First-principles data

At the DFT (r2SCAN) level, YbCd2P2 (P-3m1) shows an elastic constant C44 of 37.62 GPa, a Poisson's ratio (Hill average) of 0.254, a longitudinal speed of sound in a polycrystal of 4.085 km/s, a transverse speed of sound in a polycrystal of 2.345 km/s and an elastic Debye temperature of 277.5 K. At the PET-OMAD-S (machine-learned potential) level, trigonal SnGe$_{4}$Pb (P3m1, No. 156) shows an elastic constant C44 of 19.80 GPa, a Poisson's ratio (Hill average) of 0.300, a longitudinal speed of sound in a polycrystal of 3.547 km/s, a transverse speed of sound in a polycrystal of 1.897 km/s and an elastic Debye temperature of 208.6 K. According to DFT (PBEsol), cubic LaN (lanthanum nitride) (Fm$\bar{3}$m, No. 225) (lattice fixed to that of ThN) has an elastic constant C44 of 63.42 GPa, a Poisson's ratio (Hill average) of 0.307, a longitudinal speed of sound in a polycrystal of 5.904 km/s, a transverse speed of sound in a polycrystal of 3.115 km/s and an elastic Debye temperature of 404.6 K. As measured, unstrained LaN (Fm-3m) has a Debye temperature of 300 K (calorimetric). At the MACE-MPA-0 (machine-learned potential) level, hexagonal Zr$_{2}$FeZn$_{3}$ (P6$_{3}$/mmc, No. 194) shows an elastic constant C44 of 66.53 GPa, a Poisson's ratio (Hill average) of 0.305, a longitudinal speed of sound in a polycrystal of 4.921 km/s, a transverse speed of sound in a polycrystal of 2.606 km/s and an elastic Debye temperature of 344.3 K. According to PET-OMAD-S (machine-learned potential), rhombohedral Sc$_{3}$In$_{2}$Al$_{2}$N$_{7}$ (R3m, No. 160) has an elastic constant C44 of 115.5 GPa, a Poisson's ratio (Hill average) of 0.234, a longitudinal speed of sound in a polycrystal of 8.072 km/s, a transverse speed of sound in a polycrystal of 4.757 km/s and an elastic Debye temperature of 711.6 K. At the PET-OMat-S (machine-learned potential) level, trigonal RuAl$_{3}$Co$_{2}$ (P3m1, No. 156) shows an elastic constant C44 of 64.95 GPa, a Poisson's ratio (Hill average) of 0.299, a longitudinal speed of sound in a polycrystal of 5.865 km/s, a transverse speed of sound in a polycrystal of 3.143 km/s and an elastic Debye temperature of 435.9 K. At the MACE-MPA-0 (machine-learned potential) level, Cu7Pb (I4/mmm) shows an elastic constant C44 of 37.40 GPa, a Poisson's ratio (Hill average) of 0.377, a longitudinal speed of sound in a polycrystal of 3.781 km/s, a transverse speed of sound in a polycrystal of 1.679 km/s and an elastic Debye temperature of 235.7 K. At the PET-OMat-S (machine-learned potential) level, ThFe2Si2 (I4/mmm) shows an elastic constant C44 of 99.57 GPa, a Poisson's ratio (Hill average) of 0.246, a longitudinal speed of sound in a polycrystal of 5.682 km/s, a transverse speed of sound in a polycrystal of 3.297 km/s and an elastic Debye temperature of 435.2 K. At the DFT (PBEsol) level, cubic LuOH (F$\bar{4}$3m, No. 216) shows an elastic constant C44 of 75.46 GPa, a Poisson's ratio (Hill average) of 0.260, a longitudinal speed of sound in a polycrystal of 5.166 km/s, a transverse speed of sound in a polycrystal of 2.941 km/s and an elastic Debye temperature of 434.8 K. According to DFT (PBEsol), trigonal Ga$_{6}$P$_{2}$AsSb$_{3}$ (P3m1, No. 156) has an elastic constant C44 of 29.30 GPa, a Poisson's ratio (Hill average) of 0.251, a Vickers hardness (empirical estimate) of 5.525 GPa, a longitudinal speed of sound in a polycrystal of 4.617 km/s, a transverse speed of sound in a polycrystal of 2.662 km/s and an elastic Debye temperature of 302.3 K. At the PET-OMat-S (machine-learned potential) level, hexagonal HgScAu (P$\bar{6}$2m, No. 189) shows an elastic constant C44 of 41.12 GPa, a Poisson's ratio (Hill average) of 0.344, a longitudinal speed of sound in a polycrystal of 3.386 km/s, a transverse speed of sound in a polycrystal of 1.650 km/s and an elastic Debye temperature of 201.5 K. At the MACE-MPA-0 (machine-learned potential) level, SrWNiAs2 (I-4m2) shows an elastic constant C44 of 17.58 GPa, a Poisson's ratio (Hill average) of 0.353, a longitudinal speed of sound in a polycrystal of 3.676 km/s, a transverse speed of sound in a polycrystal of 1.752 km/s and an elastic Debye temperature of 214.9 K. According to PET-OMat-S (machine-learned potential), tetragonal Ba2AlBi5 (I4mm) has an elastic constant C44 of 15.46 GPa, a Poisson's ratio (Hill average) of 0.310, a longitudinal speed of sound in a polycrystal of 2.561 km/s, a transverse speed of sound in a polycrystal of 1.345 km/s and an elastic Debye temperature of 137.3 K. According to PET-OMat-S (machine-learned potential), tetragonal Ti$_{2}$WGe$_{2}$ (P4/mbm, No. 127) has an elastic constant C44 of 105.6 GPa, a Poisson's ratio (Hill average) of 0.264, a longitudinal speed of sound in a polycrystal of 5.660 km/s, a transverse speed of sound in a polycrystal of 3.206 km/s and an elastic Debye temperature of 423.7 K. According to MACE-MPA-0 (machine-learned potential), hexagonal Ta$_{2}$Fe$_{3}$Co (P6$_{3}$/mmc, No. 194) has an elastic constant C44 of 47.65 GPa, a Poisson's ratio (Hill average) of 0.351, a longitudinal speed of sound in a polycrystal of 4.648 km/s, a transverse speed of sound in a polycrystal of 2.226 km/s and an elastic Debye temperature of 316.6 K. At the PET-MAD-S 1.6 (machine-learned potential) level, Cd4SSe2Te (R3m) shows an elastic constant C44 of 13.61 GPa, a Poisson's ratio (Hill average) of 0.351, a longitudinal speed of sound in a polycrystal of 3.520 km/s, a transverse speed of sound in a polycrystal of 1.688 km/s and an elastic Debye temperature of 183.0 K. At the MACE-MPA-0 (machine-learned potential) level, tetragonal ordered Hf$_{0.5}$Zr$_{0.5}$IrCoCd (P$\bar{4}$m2, No. 115) (lattice fixed to that of HfZrIr$_{2}$Co$_{2}$In$_{2}$) shows an elastic constant C44 of 88.64 GPa, a Poisson's ratio (Hill average) of 0.364, a longitudinal speed of sound in a polycrystal of 4.180 km/s, a transverse speed of sound in a polycrystal of 1.932 km/s and an elastic Debye temperature of 254.7 K. According to DFT (PBEsol), tetragonal K$_{2}$MnF$_{4}$ (potassium tetrafluoromanganate(II)) (I4/mmm, No. 139) has an elastic constant C44 of 17.36 GPa, a largest spin moment on one atom of 4.442 μB, a Poisson's ratio (Hill average) of 0.313, a longitudinal speed of sound in a polycrystal of 4.979 km/s, a transverse speed of sound in a polycrystal of 2.595 km/s and an elastic Debye temperature of 340.1 K. Measurements on it find an ordered moment of 4.5 μB (tetragonal, for Mn, neutron diffraction). According to PET-OMat-S+D3(BJ) (machine-learned potential), tetragonal Hf$_{2}$Ni$_{2}$GaBi (P$\bar{4}$m2, No. 115) has an elastic constant C44 of 65.87 GPa, a Poisson's ratio (Hill average) of 0.252, a longitudinal speed of sound in a polycrystal of 4.394 km/s, a transverse speed of sound in a polycrystal of 2.529 km/s and an elastic Debye temperature of 319.1 K. At the SevenNet-0 (machine-learned potential) level, Lu2BiO2 (I4/mmm) shows an elastic constant C44 of 13.11 GPa, a Poisson's ratio (Hill average) of 0.381, a longitudinal speed of sound in a polycrystal of 3.295 km/s, a transverse speed of sound in a polycrystal of 1.447 km/s and an elastic Debye temperature of 180.4 K. According to PET-MAD-S 1.6 (machine-learned potential), Ag5Cu3 (P4/mmm) has an elastic constant C44 of 53.97 GPa, a Poisson's ratio (Hill average) of 0.351, a longitudinal speed of sound in a polycrystal of 3.766 km/s, a transverse speed of sound in a polycrystal of 1.803 km/s and an elastic Debye temperature of 243.9 K. According to MACE-MPA-0 (machine-learned potential), Sc6TaO12 (R-3) has an elastic constant C44 of 76.48 GPa, a Poisson's ratio (Hill average) of 0.309, a longitudinal speed of sound in a polycrystal of 7.312 km/s, a transverse speed of sound in a polycrystal of 3.846 km/s and an elastic Debye temperature of 561.7 K. According to PET-OMat-S (machine-learned potential), tetragonal NbCo$_{2}$Al$_{5}$ (I4/mmm, No. 139) has an elastic constant C44 of 101.4 GPa, a Poisson's ratio (Hill average) of 0.243, a longitudinal speed of sound in a polycrystal of 6.938 km/s, a transverse speed of sound in a polycrystal of 4.043 km/s and an elastic Debye temperature of 555.3 K. At the PET-OMat-S (machine-learned potential) level, tetragonal FeIn$_{3}$ (P4$_{2}$/mnm, No. 136) shows an elastic constant C44 of 52.83 GPa, a Poisson's ratio (Hill average) of 0.278, a longitudinal speed of sound in a polycrystal of 4.065 km/s, a transverse speed of sound in a polycrystal of 2.255 km/s and an elastic Debye temperature of 270.1 K. According to DFT (PBEsol), cubic ScAu$_{2}$Zn (Fm$\bar{3}$m, No. 225) has an elastic constant C44 of 39.82 GPa, a Poisson's ratio (Hill average) of 0.411, a longitudinal speed of sound in a polycrystal of 3.590 km/s, a transverse speed of sound in a polycrystal of 1.393 km/s and an elastic Debye temperature of 183.0 K. At the DFT (PBEsol) level, cubic Pb$_{2}$CoPO$_{6}$ (Fm$\bar{3}$m, No. 225) shows an elastic constant C44 of 100.4 GPa, a largest spin moment on one atom of 2.784 μB, a Poisson's ratio (Hill average) of 0.341, a longitudinal speed of sound in a polycrystal of 5.293 km/s, a transverse speed of sound in a polycrystal of 2.603 km/s and an elastic Debye temperature of 393.4 K. At the PET-MAD-S 1.6 (machine-learned potential) level, tetragonal ZrCdMg$_{2}$ (P4/mmm, No. 123) shows an elastic constant C44 of 47.60 GPa and a Poisson's ratio (Hill average) of 0.327. At the PET-OMat-S (machine-learned potential) level, trigonal Co$_{2}$Al$_{2}$Pb (P$\bar{3}$m1, No. 164) shows an elastic constant C44 of 55.11 GPa, a Poisson's ratio (Hill average) of 0.306, a longitudinal speed of sound in a polycrystal of 4.914 km/s, a transverse speed of sound in a polycrystal of 2.600 km/s and an elastic Debye temperature of 344.6 K. At the DFT (PBEsol) level, Gd2MnIr4As3 (P-4m2) shows an elastic constant C44 of 66.27 GPa, a largest spin moment on one atom of 6.929 μB, a Poisson's ratio (Hill average) of 0.328, a longitudinal speed of sound in a polycrystal of 4.541 km/s, a transverse speed of sound in a polycrystal of 2.298 km/s and an elastic Debye temperature of 297.2 K. According to MACE-MPA-0 (machine-learned potential), trigonal TiW$_{2}$TaCo$_{8}$ (P3m1, No. 156) has an elastic constant C44 of 65.50 GPa, a Poisson's ratio (Hill average) of 0.332, a longitudinal speed of sound in a polycrystal of 5.151 km/s, a transverse speed of sound in a polycrystal of 2.586 km/s and an elastic Debye temperature of 373.3 K. According to DFT (r2SCAN), MgB2Te4 (I4/m) has an elastic constant C44 of 10.14 GPa, a Poisson's ratio (Hill average) of 0.240, a longitudinal speed of sound in a polycrystal of 3.168 km/s, a transverse speed of sound in a polycrystal of 1.852 km/s and an elastic Debye temperature of 204.6 K. According to DFT-LDA, rhombohedral NaBrF$_{6}$ (R$\bar{3}$m, No. 166) has an elastic constant C44 of -117.7 GPa.